Computed values

alpha-quartz silica (P3₂21, no. 154), Sn on the Si site (SnSi), net spin moment: 0 μB for charge 0, 1 μB for charge -1 by DD-r²SCAN (remark: the same atoms are lower as another defect) -> mass-weighted atomic displacement between the relaxed 0 and -1 charge states 6.61 amu^½ Å, largest atomic displacement between the 0 and -1 charge states 0.84 Å